Calculated properties

r²SCAN predicts that Rb6ZrF12 (R-3) has a quadrupole coupling size (Zr) of 18.3 MHz and a highest NQR line (Zr) of 5.49 MHz. r²SCAN gives Ti6BiSb (Amm2) a quadrupole coupling size (Sb) of 48.6 MHz and a highest NQR line (Sb) of 14.4 MHz.